Simulation summary

Within PBEsol, InAgCd2S4 in Cm (remark: without LO-TO splitting) is found to have a highest-frequency Γ mode without LO–TO splitting of 317 cm⁻¹.
Within PET-OMat-S (machine-learned potential), Y2Fe2CSi2 in C2/m (at 1.5 GPa) (remark: without LO-TO splitting) is found to have a highest-frequency Γ mode without LO–TO splitting of 871 cm⁻¹.
Within HISS+SOC, MgSe2 in Pnnm (remark: without LO-TO splitting) is found to have a highest-frequency Γ mode without LO–TO splitting of 302 cm⁻¹.
Within PBEsol, Ta2ZrVGe2 in I4mm (remark: without LO-TO splitting) is found to have a highest-frequency Γ mode without LO–TO splitting of 277 cm⁻¹.
Y3CuZn2 in P4/mmm was studied in HISS (remark: without LO-TO splitting), where its highest-frequency Γ mode without LO–TO splitting equals 160 cm⁻¹.
AuCaSrSb in F-43m (ε_[100] = -0.75%, uniaxial) was studied in PET-OMAD-S (machine-learned potential) (remark: without LO-TO splitting), where its highest-frequency Γ mode without LO–TO splitting equals 157 cm⁻¹.
B3PAsSb in Cm was studied in r2SCAN (remark: without LO-TO splitting), where its highest-frequency Γ mode without LO–TO splitting equals 763 cm⁻¹.
GaAl2BN4 in I-42m (at 9 GPa) was studied in PBEsol (remark: without LO-TO splitting), where its highest-frequency Γ mode without LO–TO splitting equals 856 cm⁻¹.
Zr2ScN in Cmmm was studied in HSE06 (remark: without LO-TO splitting), where its highest-frequency Γ mode without LO–TO splitting equals 600 cm⁻¹.
Within PBEsol, TaW2 in Cmcm (remark: without LO-TO splitting) is found to have a highest-frequency Γ mode without LO–TO splitting of 214 cm⁻¹.
Within r2SCAN, InRu2Y3 in P4/mmm (remark: without LO-TO splitting) is found to have a highest-frequency Γ mode without LO–TO splitting of 215 cm⁻¹.
TaCr2 in Fd-3m was studied in r2SCAN (remark: without LO-TO splitting), where its highest-frequency Γ mode without LO–TO splitting equals 417 cm⁻¹.